DFT results

With DFT (r2SCAN), we obtain for off-center Cl_Zr in ZrAl (space group Cmcm) a relaxation volume in a 192-site supercell of 1.6 Å3, a nearest defect atom–Al distance of 2.60 angstrom and a Δr(Cl), displacement of the defect atom from the site centre of 1.09 angstrom.
With r²SCAN on r²SCAN+rVV10 geometries, we obtain for an N atom (bonded to 2 C and Sn, and to Al of the surface; N-C 1.47 Å, N-Sn 2.45 Å, N-surface Al 1.98 Å; one of 2 alike) of intact adsorbed Sn(NMe2)4 on bare NiAl(110) (coverage 1.08 per nm²) (remark: partly dissociated, with a bond stretched by over 18%) a net Bader charge of the nitrogen atom in the ground state of -1.38 e, a final-state partial charge on N from Bader analysis, including the charge of the core hole of -1.28 e, a change in adsorbate Bader electron population from the ground state to the core-hole state (overestimates electron transfer) of 0.59 and a range of initial-state N 1s core-level shifts among like atoms (max − min) of 0.09 eV.
Calculations on an In atom (neighbours O at 2.11, 2.13, 2.14, 2.17 and 2.30 Å; nearest metal In at 3.19 Å; 4.36 Å from the defect) at an O vacancy (charge +1; the missing O was bonded to 2 In and 1 Ga; nearest metals In at 1.7 Å, Ga at 2.0 Å, In at 2.3 Å, In at 3.0 Å and In at 3.4 Å) in amorphous phase of In-Ga-Zn-O with 3:1:1 cation stoichiometry with HSE06 on r²SCAN geometries (remark: not checked against measurements; a learned potential made the glass; it may ionize in a larger cell; this method's Ga and In couplings were 30 to 70% too small in two measured radicals; the isotropic part lacks core polarization; this form is never the stable one in HSE06) yield a ¹¹⁵In Fermi contact hyperfine coupling of 103 MHz, a principal value of A(¹¹⁵In) with the smallest magnitude of 101 MHz, a middle eigenvalue of the In-115 hyperfine matrix (ordered by magnitude) of 101 MHz and a principal ¹¹⁵In hyperfine coupling constant of greatest magnitude of 108 MHz.
Calculations on the gas-phase dissociative electron attachment e⁻ + FeCpCl(CO) → FeCpCl⁻ + CO with ωB97M-V//ωB97X-D3(BJ) (remark: not checked against measurements; a ground state's spin is unsure) yield a minimum energy thermochemically required for the reaction at 0 K of -1.05 eV.
Calculations on Sc–O bond cleavage in Sc(OH)₂(H₂O)-OSc(OH)₂(H₂O) (a cluster model of Sc₂O₃) by H₂O₂ in aqueous solution with the reagent's O–O bond left intact (3 additional explicit H₂O, etchant at 1 mol L⁻¹, path starting with binding of the new group at the metal center) with r²SCAN-D4/SMD//B3LYP-D4 (remark: this method missed its lab check; the change with temperature is unreliable; the metal has fewer neighbors than in many solids, so may react far more easily than its film; the metal may hold too few waters; ωB97M-V's barriers on metals are below measured ones; forms with a further bridge, which can be much lower, were left out) yield a common logarithm of the transition-state theory (TST) rate per bond per second in 1 molar etchant at 80 °C of 6.8.
With B2GP-PLYP-D3(BJ)//ωB97X-D3(BJ), we obtain for the fragmentation of an isolated Mo(CO)₅(OH₂) molecule into Mo(CO)₅⁻ and H₂O upon electron attachment (remark: not checked against measurements) a minimum energy thermochemically required for the reaction at 0 K of -1.13 eV.
With DFT (LDA), we obtain for polar orthorhombic (Pca21) HfO₂ with Si on 6.25% of the cation sites (+2% biaxial strain relative to the polar phase's (111) plane, lowest-energy orientation for this phase, one Hf₃₀Si₂O₆₄ SQS cell) (remark: not checked against measurements; the best-oriented polar phase is strongly distorted) a shortest edge length of the pseudo-cubic unit cell of 4.979 angstrom, an intermediate-length cell edge in the pseudocubic setting of 4.987 angstrom and a largest pseudocubic lattice parameter of 5.256 angstrom.
Calculations on the gas-phase electron-impact dissociative ionization TaI₂ + e⁻ → I⁺ + TaI + 2e⁻ with PBE0-D3(BJ)//ωB97X-D3(BJ) (remark: not checked against measurements; includes a large, rough spin-orbit shift; a ground state's spin is unsure) yield a minimum energy thermochemically required for the reaction at 0 K of 14.30 eV.